Calculated properties

[r2SCAN on HSE06 geometries] GaAs (gallium arsenide), Ir in an interstitial position, charge +2, spin 1/2, about Cs symmetry, nucleus: As with 1 Ir at 2.42 Å and 3 Ga at 2.47 to 2.51 Å, 2.42 Å from the atom with the most spin, mean of 2 alike: arsenic-75 quadrupolar coupling constant CQ = 55.9 MHz, local spin population from Voronoi analysis = 0.044 electrons
[DD-PBE0 on HSE06 geometries] GaN (gallium nitride), N-site As neighboring Ga-site Ca, charge +2, spin 1/2, about C1 symmetry, nucleus: As with 1 N at 1.88 Å and 2 Ga at 2.36 to 2.38 Å, part of the defect and with the most spin: arsenic-75 quadrupolar coupling constant CQ = -221 MHz, local spin population from Voronoi analysis = 0.424 electrons